Compound & Space group & Case & Functional & VBM depth below vacuum [eV] \\
\hline
AgCuIn2S4 & I-4 & (110) surface, ending in S over AgIn, from the bulk band edges & hybrid DFT (HSE06) & 6.04 \\